Calculated properties

| Crystal | Symmetry | Theory | Electron effective mass [electron masses] |
|---|---|---|---|
| triclinic C4H5AgN4S2 | #2 | r2SCAN+rVV10 | 3.20 |
| gamma-calcium metaphosphate | #9 | r²SCAN | 0.56 |
| tetragonal PmNpO4 | #127 | r²SCAN | 4.00 |
| orthorhombic Pb2BiSbO8 | #65 | r²SCAN | 0.64 |
| orthorhombic ZnBeSe2 | #33 | r²SCAN | 0.22 |
| monoclinic NpI2Br2 | #10 | r2SCAN+rVV10 | 20.00 |
| FeNbF6 | P-1 | r2SCAN+U | 9.60 |
| triclinic C20H16CoN6O10 | #2 | r2SCAN+rVV10 | 36.00 |
| monoclinic Li4PaS4 | #12 | r²SCAN | 9.30 |
| PrTbH2Cl4 | P-6m2 | r2SCAN+rVV10 | 3.10 |
| trigonal Mg3Ge2O5(OH)4 | #157 | r2SCAN+rVV10 | 0.50 |
| triclinic La2W2O9 | #2 | r²SCAN | 5.00 |